Computed values

compound; space group; functional; energy of mixing from GdCoSi3 and GdCoGe3 in the I4mm structure [meV/atom]; Poisson's ratio (Hill average); longitudinal speed of sound in a polycrystal [km/s]; transverse speed of sound in a polycrystal [km/s]; elastic Debye temperature [K]
orthorhombic Gd2Co2Si5Ge; Amm2; DFT (PBEsol); -0.297; 0.254; 5.784; 3.320; 438.9